Calculated properties

[PET-OMat-S (machine-learned potential)] BeCd3Hg3S7 (space group R3m): elastic constant C44 = 15.62 GPa
[GLLB-SC] SnHfTe2Se2 (space group C2): calculated band gap = 1.06 eV
[SCAN] CdZnO2 (space group P3m1), -1.5% biaxial strain in the (0001) plane, other dimensions held: energy relative to the unstrained cell = 5.700 meV/atom, mean in-plane stress, positive in tension = -3.984 GPa
[DFT-PBE] NaMnF4 (space group P21/c), +1% biaxial strain in the (001) plane: longest distance from Mn to its first shell of neighbours = 1.893 Å, strain normal to the (001) plane = -0.775 %
[DFT-PBE] BGaAlP3 (space group Imm2): volume = 17.6 Å³/atom
[SevenNet-l3i5 (machine-learned potential)] FeMn3F8 (space group P2/m) (remark: without LO-TO splitting): top optical phonon = 419 cm-1
[rev-vdW-DF2] AuAgB2C2 (space group P-3m1), -3% biaxial strain in the (0001) plane: calculated band gap = 0.00 eV
[PW91] W2Zr (space group Fd-3m), -2.4% biaxial strain in the (001) plane: lowest optical phonon at the zone centre (negative if imaginary) = 132.6 cm⁻¹
[DFT-PBEsol] Be2CdN2 (space group P-3m1): hole mass (harmonic mean over directions) = 0.644 m_e, shear modulus (Hill average) = 74.01 GPa, Young's modulus (Hill average) = 196.1 GPa, elastic constant C11 = 340.6 GPa, elastic constant C12 = 94.57 GPa
[PET-OMat-S (machine-learned potential)] LaTh (space group Pm-3m) (remark: doubtful: the cell is unstable against strain in DFT): elastic constant C11 = 7.95 GPa, elastic constant C12 = 45.17 GPa, elastic constant C44 = 19.20 GPa
[optB88-vdW] HfTaVTe6 (space group P3m1): net moment = 0.14 μB/atom
[DFT-PBE] Hf3La2K2O10 (space group I4/mmm), on the lattice of K2La2Ti3O10: hole mass (harmonic mean over directions) = 1.942 m_e